## ruthenium adatom on cobalt (0001)
RPBE results
distance to the closest Co atom at the energetically most favorable site: 2.36 Å
vertical distance above the outermost atom of the clean surface, at the minimum-energy site: 1.84 Å
q_Bader at the most stable adsorption site: -0.11 e
absolute Hirshfeld spin moment of the adatom at its most stable site: 2.07 Bohr magnetons
hcp-site energy referenced to the fcc site: -0.073 eV

## a single Ru adatom on two layers of pseudomorphic Co on Cu(100)
PBEsol results
remark: the added element's arrangement is assumed
d_min(adatom–Co) at the saddle point of the lowest-energy hopping path: 2.23 Å
elevation above the unadsorbed surface's outermost atom at the activated state of the easiest hop: 1.70 Å
Bader charge in the transition state (TS) of the easiest hop: -0.11 e
size of the adatom's Hirshfeld spin moment at the activated state of the easiest hop: 1.93 Bohr magnetons